DFT results

When the Na_Ca–O_F complex in cubic CaF2 (Fm-3m) (defect charge of +2) is calculated with r²SCAN (remark: such values missed their lab check, which had only other elements; HSE06 may give another structure), the F 1s binding energy shift from the defect-free crystal in the initial-state approximation, for one atom 2.0 Å from the defect centre (lower value of 2 site types at this distance) is 3.70 eV, the initial-state chemical shift of the fluorine 1s binding energy, referenced to the perfect lattice, for the atom with the higher value of 2 distinct kinds lying 2.0 Å from the centre of the defect is 3.81 eV, the F 1s EB(defective) − EB(pristine) in the initial-state picture for an atom 2.2 Å from the defect centre is 6.96 eV, the F 1s EB(defective) − EB(pristine) in the initial-state picture for an atom 2.4 Å from the defect centre is 0.78 eV, the initial-state EB(defective) − EB(pristine) for F 1s, averaged over 2 atoms 3.0 Å from the defect center is 0.63 eV and the initial-state EB(defective) − EB(pristine) for Ca 2p, averaged over 2 atoms 3.3 Å from the defect center is 1.01 eV.